{"compound": "cubic ScAl", "space_group": "Pm-3m", "system": "beryllium diffusion by exchange with a vacancy, on Sc's site, paired with a vacancy of Sc, rich limits set by the pure elements or spontaneous vacancies, ignoring other compounds", "method": "r²SCAN", "remark": "this method missed its lab check; the whole cell distorts, so it may depend on the cell's size; may not be converged with the cell's size; an upper bound; diffusion in real samples may be far faster", "Ea for diffusion, equilibrium cv, Sc-rich [eV]": 2.72, "Ea for diffusion, equilibrium cv, Al-rich [eV]": 1.74}
{"compound": "wurtzite AlN", "system": "oxygen-gallium pair (O_{N}–Ga_{Al}), charge 0, spin 1/2, about Cs symmetry, nucleus: Ga with 3 N at 1.96 to 1.97 Å, part of the defect and with the most spin", "method": "r²SCAN on HSE06 geometries", "remark": "this charge is never the stable one", "⁶⁹Ga nuclear quadrupole coupling eQV_zz/h [MHz]": 16.1, "spin-up minus spin-down electron count in the atom's Voronoi cell [electrons]": 0.394}
{"compound": "c-In2O3", "system": "tin-magnesium pair (Sn_{In}–Mg_{In}), charge +1, spin 1/2, on the In site with 6 O at a mean 2.18 Å and the In site with 6 O at a mean 2.19 Å, about C1 symmetry, nucleus: In with 6 O at 2.16 to 2.29 Å, 2.29 Å from the atom with the most spin", "method": "DD-PBE0 on HSE06 geometries", "e²Qq/h of ¹¹⁵In [MHz]": 170, "spin-up minus spin-down electron count in the atom's Voronoi cell [electrons]": -0.005}
{"compound": "AlAs (F-43m) with Ge on 1.56% of the As sites (3.4×10²⁰ cm⁻³)", "system": "periodic array of neutral dopants, at the undoped r2SCAN lattice, no spin-orbit coupling", "method": "LAK on r²SCAN geometries", "remark": "not checked against measurements; its carriers are neither clearly free nor bound; the valence band edge is ill-defined", "mean energy of the minority-spin Ge p level in the valence band (above the valence band edge) [eV]": -0.140, "bottom of the minority-spin Ge p level in the valence band (above the valence band edge) [eV]": -0.22, "top of the minority-spin Ge p level in the valence band (above the valence band edge) [eV]": -0.060, "filling of the minority-spin Ge p level in the valence band [%]": 100, "share on Ge of the minority-spin Ge p level in the valence band [%]": 28}